When a neutral magnesium-on-platinum antisite (Mg_{Pt}) (site 2 of 4) in Al2 Mg1 Pt9 (space group P4/mmm, No. 123) (48-atom supercell, referenced to the pure elements) is calculated with r2SCAN+SOC (remark: doubtful: it includes the strain energy of another functional's geometry), the ΔE_f is -1.00 eV. When Al1 Cu1 Ni1 (space group Cmcm, No. 63) is calculated with WC, the mean density of states in a window of roughly ±0.2 eV centred on E_F is 0.302 states/eV per atom. When a (0001) thin film of Sn2 V1 (thickness ≈ 7 Å) is calculated with HSE12s (remark: doubtful), the WF is 4.19 eV. We ran HSE on palladium replacing gold (Pd_{Au}) (next to 3 Au) in Au3 Ba2 Ge1 (space group Pmm2, No. 25) (doped with 4.17% palladium) and found that its mean density of states in a window of roughly ±0.4 eV centred on E_F is 0.393 states/eV per atom. When fluorine replacing oxygen (F_{O}) (site 1 of 2) in Mo1 O6 Sn2 (space group P4_2/mnm, No. 136) (on 1 of 24 sublattice sites) is calculated with r²SCAN, the M_tot per cell is 9 μ_B and the maximum local spin moment is 1.818 μ_B. We ran r2SCAN+SOC on the (100) surface of In5PAs2Sb2 (space group Imm2) (4.4 Å film) (remark: doubtful: it includes the strain energy of another functional's geometry) and found that its surface formation energy is 0.43 J m-2. When chlorine replacing oxygen (Cl_{O}) in Cu3 F4 H2 O2 (space group P2_1/c, No. 14) (on 1 of 8 sublattice sites) is calculated with GGA-PBEsol (remark: not the ground state), the substitution energy is 1.48 eV. When hafnium replacing titanium (Hf_{Ti}) (site 1 of 3) in C4 Ta4 Ti3 V1 (space group P3m1, No. 156) (on 1 of 12 sublattice sites) is calculated with GGA-PBEsol, the substitution energy is 0.13 eV. When Mg5Se2S2Te (space group Cm) is calculated with HSE, the mixing enthalpy with respect to I4/m Mg5Se4Te and I4/m Mg5S4Te is 5.078 meV/atom. When Hg2 In3 Li3 Se8 (space group P-4, No. 81) is calculated with GGA-PBEsol, the formation energy is -0.68 eV atom⁻¹. When the (010) surface of Ag2HgSiS3Se (space group Cm) (7.9 Å film) is calculated with GGA-PBEsol, the electron affinity is 4.48 eV. When arsenic replacing sulfur (As_{S}) in Ra1 S2 (space group C2/c, No. 15) (on 1 of 16 sublattice sites) is calculated with HSE, the calculated maximum bandgap in the neighbourhood of the Fermi energy is 1.055 eV, the calculated energy gap between occupied and unoccupied states is 1.055 eV, the M_tot per cell is 1 μ_B and the maximum local spin moment is 0.288 μ_B. When the (110) surface plane of Pd1 Pt1 Te4 (space group C2/m, No. 12) (7.9 Å thick) is calculated with HSE (remark: doubtful: it includes the strain energy of another functional's geometry), the surface formation energy is 0.60 J m-2. We ran SCAN on a two-dimensional (2D) nanosheet of ordered MoSe0.5S1.5 (remark: doubtful) and found that its IP is 6.22 eV. We ran OFR2 on Cd substituting for Ge in beta-MoGe2 (space group I4/mmm) (25% Cd) and found that its mean density of states in a window of roughly ±0.4 eV centred on E_F is 0.573 states/eV per atom. When the (11-20) surface plane of Co1 Cu5 Ni2 (space group R3m, No. 160) (6.2 Å thick) is calculated with GGA-PBEsol, the surface formation energy is 2.26 J m-2. We ran GGA-PBEsol on InGaNAs (space group R3m) and found that its Hill-averaged shear modulus G_H is 28.79 GPa, its E_VRH is 77.58 GPa, its elastic tensor component C11 is 122.3 GPa, its elastic tensor component C12 is 66.94 GPa, its elastic tensor component C13 is 53.69 GPa and its elastic tensor component C33 is 174.8 GPa. When the (110) surface plane of ordered Mg0.2Cd0.8O (space group I4/mmm, No. 139) (9.3 Å thick) is calculated with HSE03, the IP is 5.14 eV. When Pd substituting for W in Ba2WO5 (space group Pnma) (1 in 4) is calculated with MS1, the M_tot per cell is 2 μ_B and the maximum local spin moment is 0.422 μ_B. We ran optB86b-vdW on the (100) surface plane of Cd1 Mg2 S2 Se1 (space group Cmc2_1, No. 36) (6.2 Å thick) and found that its electron affinity is 3.55 eV. When a neutral Ag vacancy (site 1 of 2) in BaAg2GeSeTe3 (space group P1) (32-atom cell, from the pure elements) is calculated with r²SCAN (remark: doubtful: it includes the strain energy of another functional's geometry), the ΔE_f is 0.17 eV. We ran r²SCAN on a neutral Al-on-Cu antisite in TaCuAl2 (space group P4/mmm) (32-atom cell) and found that its average displacement of first-nearest-neighbor atoms away from the defect site is 0.031 Å and its max. displacement of host atoms is 0.071 Å. We ran r²SCAN on a neutral indium vacancy defect (Vac_{In}) (site 2 of 3) in Ag4 Cu1 In3 (space group P3m1, No. 156) (32-site supercell) and found that its average displacement of first-nearest-neighbor atoms away from the defect site is -0.001 Å. We ran r²SCAN on a (110) thin film of Al1 Os1 (thickness ~11 Å, Ru replacing the outermost Os atoms) and found that its mean density of states in a window of roughly ±0.2 eV centred on E_F is 0.842 states/eV per atom.